Crystal	Space group	Method	Remark	Result
Sc3CP	Cmcm, #63	HSE06	-	ΘD (elastic) 616.5 K
Nb5VRhNi	Pmm2	AM05	doubtful: it includes the strain energy of another functional's geometry	E_form -0.1 eV/atom